DFT results

According to HSEsol, Li4SrSe2I2 (space group P4/mmm) (+1% uniaxial strain along [110]) has a calculated bandgap of 2.99 eV.
At the DFT-r2SCAN level, orthorhombic tridymite (SiO2) (space group C2221) (+1% biaxial strain in the (001) plane) shows a calculated bandgap of 6.29 eV. When unstrained SiO2 (phase not stated) is measured, the band gap is 9.0 eV (indirect).
At the DFT-HSE06 level, a sheet of AlN shows a calculated bandgap of 4.00 eV.
At the r2SCANh level, CuPt-type InGaAs$_{2}$ shows a calculated bandgap of 0.31 eV. Experiment gives Ga0.5In0.5As (alloy, F-43m) a band gap of 0.72 eV (polycrystal, 300 K, direct, n = 5e16 to 2.5e18 cm-3, photoconductivity).
According to DFT-r2SCAN, InGa2Al2As5 (space group Cm) (+2% biaxial strain in the (001) plane) has a calculated bandgap of 1.05 eV.
According to DFT-PBE, ZrGeO4 (space group I-4m2) (at 6 GPa) has a calculated bandgap of 3.08 eV.
According to DFT (LDA), zinc monoantimonide (space group Pbca, #61) (at the lattice parameters of ZnBi) has a calculated bandgap of 0.00 eV. Measurements on unstrained ZnSb (Pbca) find a band gap of 0.56 eV.
At the GLLB-SC level, ZrO2 (space group P42/nmc) shows a calculated bandgap of 7.16 eV. When it is measured, the band gap is 5.8 eV (tetragonal).
According to DFT-r2SCAN, HfSiC$_{2}$ (space group P3m1, #156) (-2% [0001] uniaxial strain) has a calculated bandgap of 1.75 eV.
According to PBE+D2, antimony telluride (space group R$\bar{3}$m, #166) (biaxially strained by -1.5% in the (0001) plane) has a calculated bandgap of 0.00 eV. Measurements on unstrained Sb2Te3 (tetradymite, R-3m) find a band gap of 0.3 eV (298 K).
At the GW (G0W0 from PBE) level, cubic BaTiO3 (space group Pm-3m) shows a calculated bandgap of 2.96 eV. As measured, it has a band gap of 3.41 eV (thermal gap from high-temperature equilibrium conductivity (above 600 C), conductivity minimum vs PO2).
According to DFT (LDA), HfSnTe₄ (space group P4/mmm, No. 123) (at a pressure of 1 GPa) has a calculated bandgap of 0.00 eV.
At the r2SCAN+rVV10 level, WMo$_{3}$O$_{12}$ (space group Pm, #6) (biaxially strained by -2.4% in the (001) plane) shows a calculated bandgap of 1.45 eV.
At the AM05 level, Ir$_{2}$Ni$_{2}$SiGe$_{3}$ (space group Pm, #6) shows a calculated bandgap of 0.00 eV.
At the HSE06@PBE level, Al3P2As (space group P3m1) shows a calculated bandgap of 2.25 eV.
According to PBE+D3(BJ), Al4Se3S (space group P3m1) (+1.6% biaxial strain in the (0001) plane) has a calculated bandgap of 1.03 eV.